DFT results

r²SCAN run on C₄H₇BrINTe₂ (Cc, #9), uniaxial [001] strain of +1% finished: hole mass (harmonic mean over directions) = 2.212 m_e, energy relative to the unstrained cell = 0.042 meV/atom, uniaxial stress, positive in tension = 0.105 GPa
PBEsol run on In2AlSb3 (Fmmm) finished: lattice constant a = 5.914 Å, lattice constant b = 5.917 Å, lattice constant c = 17.89 Å, density = 6.598 g/cm³, mean distance to the nearest neighbour = 2.895 Å
r2SCAN+SOC run on hexagonal close-packed Sn finished: density of states within about 0.2 eV of the Fermi level = 0.479 states/eV per atom, mean Fermi velocity = 13.16 10⁵ m/s
PBEsol run on SrCuTeO₆ (P3̄1c, #163), (0001) biaxial strain, ε∥ = +2.4%, ε⊥ = 0 finished: calculated band gap = 0.0 eV